Simulation summary

## Cd2HgSeTe2 in Cm, (010) surface, 9.0 Å film
PET-OMAD-S (machine-learned potential) results
surface energy σ: 0.23 J/m2

## CdSnBi2 in I-42d, (110) surface, 7.1 Å film
PET-OMAD-S (machine-learned potential) results
surface energy σ: 0.31 J/m2

## Al2SbBi in I-42d, tetragonal, (110) face, 4.4 Å slab
DFT-HSE06 results
surface energy σ: 0.44 J/m2

## LaNi2In in P63/mmc, (10-10) surface, 11.5 Å film
PET-OMat-S (machine-learned potential) results
surface energy σ: 1.28 J/m2

## Ni3Sn-type UPt3, (0001) face, 5.0 Å slab
rVV10 results
surface energy σ: 1.61 J/m2

## ScNbO4 in C2/c, (110) surface, 9.0 Å film
MACE-MPA-0 (machine-learned potential) results
surface energy σ: 0.82 J/m2

## NiAs-type BaO, (11-20) face, 7.5 Å slab
DFT-PBEsol results
surface energy σ: 0.50 J/m2

## ScPt2Zn in I-4m2, (100) surface, 3.8 Å film
DFT-HSE06 results
remark: doubtful: it includes the strain energy of another functional's geometry
surface energy σ: 1.40 J/m2

## La2PtCuGe4 in Amm2, orthorhombic, (010) face, 4.3 Å slab
PET-MAD-S 1.6 (machine-learned potential) results
surface energy σ: 1.03 J/m2

## TiZn in P4/mmm, (101) surface, 18.0 Å film
MS-B86bl results
remark: doubtful: it includes the strain energy of another functional's geometry
surface energy σ: 1.88 J/m2

## Sc3GeN in P4/mbm, (101) surface, 5.3 Å film
DFT-r2SCAN results
surface energy σ: 1.65 J/m2

## Rh2CoAl in P3m1, trigonal, (11-20) face, 8.0 Å slab
DFT-r2SCAN results
surface energy σ: 2.09 J/m2